First-principles data

## cubic V<sub>3</sub>Ga<sub>2</sub>N (space group P4<sub>1</sub>32), at the r2SCAN equilibrium geometry
LAK results
remark: a lower, magnetic state may exist
G/A (ballistic) across (001): 0.161 ×10¹⁵ S/m²
G/A (ballistic) across (110): 0.163 ×10¹⁵ S/m²
G/A (ballistic) across (111): 0.165 ×10¹⁵ S/m²

## orthorhombic TaSn<sub>2</sub> (space group Fddd), r2SCAN-optimized geometry with lattice parameters a < b < c
r²SCAN results
G/A (ballistic) across (111): 0.415 ×10¹⁵ S/m²

## ε1-Cu3Ge (space group Pmmn), with the a axis shorter than b
RPBE results
remark: not checked against measurements
G/A (ballistic) across (111): 0.746 ×10¹⁵ S/m²
average Sharvin conductance per unit area over all plane orientations: 0.740 ×10¹⁵ S/m²

## rock-salt ZrN (space group Fm-3m), r2SCAN structure
r2SCAN+SOC results
G/A (ballistic) across (001): 1.05 ×10¹⁵ S/m²
G/A (ballistic) across (110): 1.13 ×10¹⁵ S/m²
G/A (ballistic) across (111): 1.16 ×10¹⁵ S/m²

## Heusler LiRhGa<sub>2</sub>
TASK results
remark: not checked against measurements
G/A (ballistic) across (001): 0.927 ×10¹⁵ S/m²
G/A (ballistic) across (110): 0.887 ×10¹⁵ S/m²
G/A (ballistic) across (111): 0.920 ×10¹⁵ S/m²
average Sharvin conductance per unit area over all plane orientations: 0.911 ×10¹⁵ S/m²

## rhombohedral Mg<sub>2</sub>Ni<sub>3</sub>P (space group R-3m), at the r2SCAN equilibrium geometry
r²SCAN results
G/A (ballistic) across (0001): 1.01 ×10¹⁵ S/m²
G/A (ballistic) across (10-10): 0.542 ×10¹⁵ S/m²
G/A (ballistic) across (11-20): 0.530 ×10¹⁵ S/m²
G/A (ballistic) across (10-11): 0.588 ×10¹⁵ S/m²

## orthorhombic Mo<sub>3</sub>CoB<sub>3</sub> (space group Cmcm), r2SCAN-optimized geometry with lattice parameters a < b < c
r²SCAN results
G/A (ballistic) across (111): 0.499 ×10¹⁵ S/m²

## hexagonal LaPd<sub>5</sub> (space group P6/mmm), at the r2SCAN equilibrium geometry
GGA-PBEsol results
G/A (ballistic) across (0001): 0.753 ×10¹⁵ S/m²
G/A (ballistic) across (10-10): 0.497 ×10¹⁵ S/m²
G/A (ballistic) across (11-20): 0.512 ×10¹⁵ S/m²
G/A (ballistic) across (10-11): 0.710 ×10¹⁵ S/m²